Simulation summary

orthorhombic Cs2HfSe3 (Cmcm, #63) by r2SCAN+rVV10 → shear elastic modulus 10 GPa, Young's modulus (Y) 26 GPa
triclinic Sr24TaW7O48 (P-1, #2) by r2SCANh (remark: the magnetic order is undecided) → magnetic moment 0.0 μ_B/atom
AsTe2 (C2/m) by r2SCAN+D4 → cell volume per atom 30 Å³ per atom
cubic CsOs2O6 (311) surface (Fd-3m, #227) by r2SCAN+rVV10 → γ_surf 1.1 J m-2
rhombohedral YInSe3 (R3m, #160) by hybrid DFT (HSE06) → theoretical bandgap 1.4 eV
TiNbIr2 (P4/mmm), (111) surface by DFT (r2SCAN) → WF 4.3 eV
LiSrN (P42/mmc) by r2SCAN+rVV10 → shear elastic modulus 29 GPa, Young's modulus (Y) 76 GPa
orthorhombic Re3B (Cmcm, #63) by DFT (r2SCAN) → crystallographic density D_x 19.21 g cm⁻³, energy above the convex hull of competing phases -24 meV/atom, cohesive energy of the solid 7.31 eV per atom, density of states at the Fermi level 0.53 per eV per atom; vs experiment: density = 19.36 g/cm³ (orthorhombic, theoretical density)
monoclinic Ca2Sn3O8 (C2/m, #12) by DFT (r2SCAN) → conduction-band density of states effective mass 0.38 mₑ, hole density-of-states effective mass 14.19 mₑ, smallest vertical gap to the next band up among states near the conduction band edge 3.26 eV, electron effective mass in the lightest direction 0.33 mₑ, maximum directional electron effective mass 0.44 mₑ, splitting between the spin-up and spin-down conduction band minima 0.00 eV
W6Fe6C (Fd-3m), (111) surface by DFT (r2SCAN) → γ_surf 3.2 J m-2
monoclinic Sr2P2Se6 (P21/c, #14) by r2SCAN+U ΔSCF, scaled to measurement → predicted lowest Ce³⁺ 4f → 5d excitation energy 2.96 eV
hexagonal Zr2InN (10-10) surface (P63/mmc, #194) by DFT (r2SCAN) (remark: on (10−10), next to Zr) → H2O dissociated-state energy with the fragments next to each other (r2SCAN meta-GGA) -2.05 eV
hexagonal Hf5NiSb3 (11-20) surface (P63/mcm, #193), spin-unpolarized by r2SCAN+rVV10 → WF 4.2 eV
tetragonal TaNb8 (I4/mmm, #139) by DFT (r2SCAN) → shear elastic modulus 30 GPa, Young's modulus (Y) 84 GPa
tetragonal RbLi2PS4 (I-42m, #121), H interstitial by the study of a defect in DD-RSH-CAM (on r2SCAN+rVV10's structures) → depth of the hydrogen interstitial donor level below the conduction band edge, from DD-RSH-CAM 1.44 eV, E_A − E_VBM of the defect (DD-RSH-CAM) 3.20 eV, deepest defect level from the nearest band edge (DD-RSH-CAM) 1.44 eV
orthorhombic Pt31IrS32 (Immm, #71) by DFT (r2SCAN) → heat of formation -0.5 eV per atom
cubic Hf2Mn (Fd-3m, #227) by DFT (r2SCAN) → shear elastic modulus 61 GPa, Young's modulus (Y) 152 GPa
Ba5SrO6 (C2/m) by r2SCAN+rVV10 → bulk modulus K 81 GPa
orthorhombic Li2MgZrO4 (Imm2, #44) by hybrid DFT (HSE06) → theoretical E_g (direct) 4.95 eV, theoretical energy gap including spin-orbit interaction 4.72 eV
rhombohedral V8Tc (R-3, #148) by DFT (r2SCAN) → bulk modulus K 179 GPa
tetragonal ThGeTe (I4/mmm, #139) by DFT (r2SCAN) → shear elastic modulus 46 GPa, Young's modulus (Y) 115 GPa
cubic Y3AlO (Pm-3m, #221) by DFT (r2SCAN) → theoretical bandgap 0.0 eV
Bi3AsTe6 (R3m) by hybrid DFT (HSE06) → theoretical bandgap 0.8 eV
rhombohedral Rb2GeTeO6 (R3, #146) by r2SCAN+rVV10 → magnetic moment 0.0 μ_B/atom
La2HgO4 (C2/m) by hybrid DFT (HSE06) → cell volume per atom 18 Å³ per atom
tetragonal Ti2SiAs3 (001) surface (P-4m2, #115) by DFT (r2SCAN) → adsorption energy E_ads of O at the r2SCAN level 0.263 eV
tetragonal Sr4Ca11MgO16 (I4/mmm, #139) by r2SCAN0 → cell volume per atom 14 Å³ per atom
ScInS3 (I41/amd) by DFT (r2SCAN) → ionisation energy of a hydrogen-like donor 81.1 meV, effective Bohr radius of a hydrogenic donor 6.56 Å, effective static dielectric constant seen by a point charge 13.0
Ca2MoO5 (C2), (001) surface by DFT (r2SCAN) → γ_surf 0.6 J m-2
orthorhombic Ni4Nb2O9 (Pbcn, #60) by DFT (r2SCAN) → magnetic moment 0.0 μ_B/atom
Cu2O(SO4) (C2/m), (10-1) surface by DFT (r2SCAN) → ionization energy 7.0 eV
hexagonal ZrNiIr (P63/mmc, #194) by DFT (r2SCAN) → shear elastic modulus 71 GPa, Young's modulus (Y) 192 GPa